The reaction SiH4(g) → SiH3* + H* (dissociative adsorption) at facing atoms of two dimer rows (bare Si and bare Si) on clean Si(001)-(2×1) surface (surface supercell of 2.36 nm²) was studied in transition-state theory on rev-vdW-DF2//r²SCAN+rVV10 (remark: r2SCAN+rVV10 missed its lab check on barriers; a state with two lone dangling bonds may have a lower, spin-polarized form), where its log10(rate/s⁻¹) per free site from the gas at 1 Torr, 400 °C equals 4.5, its log10(rate/s⁻¹) per free site from the gas at 1 Torr, 600 °C equals 4.1, its log10(rate/s⁻¹) per free site from the gas at 1 Torr, 800 °C equals 3.9, its log10(rate/s⁻¹) per free site from the gas at 1 Torr, 1000 °C equals 3.8, its log10 of the rate constant in s⁻¹ from the adsorbed state at 400 °C equals 11.6 and its log10 of the rate constant in s⁻¹ from the adsorbed state at 600 °C equals 11.7.

Within transition-state theory on rev-vdW-DF2//r²SCAN+rVV10, the reaction OH* + MeSO3H → O3SMe* + H2O (surface group's replacement) on a-SiO2 with 4.1 OH/nm² (surface supercell of 1.45 nm²) (remark: not checked against measurements; one patch of a glass that a learned potential made) is found to have a log10(rate/s⁻¹) per free site from the gas at 1 Torr, 200 °C of 0.4, a log10(rate/s⁻¹) per free site from the gas at 1 Torr, 300 °C of 0.1, a log10(rate/s⁻¹) per free site from the gas at 1 Torr, 400 °C of -0.1, a log10 of the rate constant in s⁻¹ from the adsorbed state at 100 °C of -0.3, a log10 of the rate constant in s⁻¹ from the adsorbed state at 200 °C of 2.0 and a log10 of the rate constant in s⁻¹ from the adsorbed state at 300 °C of 3.6.

The reaction SiCl2(g) + Cl* → SiCl3* (insertion in a surface bond) at a surface Si atom on Cl-terminated Si0.5Ge0.5(001)-(2×1) at the in-plane lattice parameter of Si (−2.0% strain) (surface supercell of 2.36 nm²) was studied in transition-state theory on RPBE//r²SCAN+rVV10 (remark: not checked against measurements; one random arrangement of the alloy), where its log10(rate/s⁻¹) per free site from the gas at 1 Torr, 400 °C equals -6.8, its log10(rate/s⁻¹) per free site from the gas at 1 Torr, 600 °C equals -4.9, its log10(rate/s⁻¹) per free site from the gas at 1 Torr, 800 °C equals -3.7 and its log10(rate/s⁻¹) per free site from the gas at 1 Torr, 1000 °C equals -2.8.